Simulation summary

crystal	case	theory	remark	base-10 logarithm of the uptake rate on Cl-precovered Cu divided by that on SiO₂ at 150 °C	base-10 logarithm of the uptake rate on Cl-precovered Cu divided by that on SiO₂ at 250 °C	base-10 logarithm of the uptake rate on Cl-precovered Cu divided by that on SiO₂ at 350 °C
Cu(100), with half a layer of Cl in fourfold hollows (c(2×2)) versus amorphous SiO2 with 4.1 OH per nm²	initial uptake of Mo(CO)6 with no inhibitor, p_precursor = 10 Pa	transition-state theory on optB88-vdW//r²SCAN+rVV10 (no better than guessing on published processes)	r2SCAN+rVV10 missed its lab check on sticking probabilities; first steps on ideal surfaces, not a film's selectivity; one patch of a glass that a learned potential made; the slab has a lower form; this approach missed its lab check on selectivity; uptake on Cl-covered Cu may be too high	-7.9	-6.2	-5.0